Within PET-MAD-S 1.6 (machine-learned potential), Mg4TiAg intermetallic in #123 is found to have a shear modulus (Hill average) of 23.77 GPa, a Young's modulus (Hill average) of 62.01 GPa, an elastic constant C11 of 84.95 GPa, an elastic constant C12 of 31.59 GPa, an elastic constant C13 of 50.10 GPa and an elastic constant C33 of 52.15 GPa.

Within SevenNet-l3i5 (machine-learned potential), NiPd3Ag intermetallic in #15 is found to have a shear modulus (Hill average) of 47.53 GPa, a Young's modulus (Hill average) of 129.9 GPa, a highest zone-centre vibration of the computed cell of 210.4 cm⁻¹, an energy of mixing from Pd4Ag and Ni4Ag in the Immm structure of 46.37 meV/atom, a Poisson's ratio (Hill average) of 0.367 and a longitudinal speed of sound in a polycrystal of 4.590 km/s.

Within MACE-MPA-0 (machine-learned potential), Mg2LiInS4 (magnesium lithium indium sulfide) in #121 is found to have a shear modulus (Hill average) of 20.28 GPa, a Young's modulus (Hill average) of 53.20 GPa, an elastic constant C11 of 61.16 GPa, an elastic constant C12 of 38.58 GPa, an elastic constant C13 of 40.01 GPa and an elastic constant C33 of 64.54 GPa.

BaCl2O4Sb2Sr in #38 was studied in MACE-MPA-0 (machine-learned potential), where its shear modulus (Hill average) equals 23.38 GPa, its Young's modulus (Hill average) equals 59.02 GPa, its highest zone-centre vibration of the computed cell equals 579.9 cm⁻¹, its energy of mixing from SrSbO2Cl and BaSbO2Cl in the Cmcm structure equals 5.039 meV/atom, its Poisson's ratio (Hill average) equals 0.262 and its longitudinal speed of sound in a polycrystal equals 3.882 km/s.

RuPdZn2 in P4/mmm was studied in PET-OMAD-S (machine-learned potential), where its shear modulus (Hill average) equals 62.83 GPa, its Young's modulus (Hill average) equals 168.6 GPa, its elastic constant C11 equals 295.0 GPa, its elastic constant C12 equals 73.26 GPa, its elastic constant C13 equals 162.6 GPa and its elastic constant C33 equals 208.5 GPa.

Within MACE-MPA-0 (machine-learned potential), CuNb2O6 (copper niobium oxide) in #2 (remark: not the ground state) is found to have a shear modulus (Hill average) of 45.40 GPa, a Young's modulus (Hill average) of 117.2 GPa, a highest zone-centre vibration of the computed cell of 813.6 cm⁻¹, a Poisson's ratio (Hill average) of 0.291, a longitudinal speed of sound in a polycrystal of 5.613 km/s and a transverse speed of sound in a polycrystal of 3.049 km/s.

Na2P2PdPtS8 in #69 was studied in MACE-MPA-0 (machine-learned potential), where its shear modulus (Hill average) equals 12.24 GPa, its Young's modulus (Hill average) equals 31.86 GPa, its highest zone-centre vibration of the computed cell equals 551.7 cm⁻¹, its energy of mixing from NaPdPS4 and NaPtPS4 in the I4/mcm structure equals -2.540 meV/atom, its Poisson's ratio (Hill average) equals 0.301 and its longitudinal speed of sound in a polycrystal equals 3.645 km/s.

Within MACE-MPA-0 (machine-learned potential), Ge2O8SiSn in #81 is found to have a shear modulus (Hill average) of 14.62 GPa, a Young's modulus (Hill average) of 37.30 GPa, an elastic constant C11 of 60.62 GPa, an elastic constant C12 of -7.85 GPa, an elastic constant C13 of 23.52 GPa and an elastic constant C33 of 62.97 GPa.